SevenNet-l3i5 (machine-learned potential) predicts that cadmium monosulfide (CdS) in P63mc (on the lattice of CdSe) has a bulk modulus K of 28 GPa. In experiments on unstrained CdS (P63mc), the bulk modulus is 61.5 GPa.

SevenNet-l3i5 (machine-learned potential) gives FeAu2Ni in P4/mmm (remark: doubtful: it relaxed to a cell whose proportions differ from the given one's by over 8%) an elastic modulus C11 of 151.4 GPa, an elastic modulus C12 of 173.9 GPa, an elastic modulus C13 of 159.4 GPa, an elastic modulus C33 of 188.9 GPa and an elastic modulus C44 of 66.78 GPa.